Task: estimate the transition-state theory on r2SCAN+rVV10 result for the reaction Mo(cht)(CO)3 → Mo(cht)(CO)2* + CO (Mo(cht)(CO)3 = tricarbonyl(cycloheptatriene)molybdenum) on methylated amorphous SiO2 (a model of SiOCH), with 2.8 Si-CH3 and 1.4 OH per nm² (1.45 nm² cell, gas at 10 Pa) (remark: this method missed its lab check on sticking probabilities; one patch of a glass that a learned potential made; the slab may have a lower form; with estimated vibrations).
Answer: Arrhenius activation energy of the surface reaction starting from the adsorbed state at 250 °C 1.72 eV, log10 of the pre-exponential factor for the reaction from the adsorbed state in s⁻¹ at 250 °C 13.2, log10(k/s⁻¹) from the adsorbed state at 250 °C -3.3, common logarithm of the rate coefficient for the reverse process (per second) at 250 °C 11.6 and decadic logarithm of the reaction probability per incident molecule at 250 °C -15.0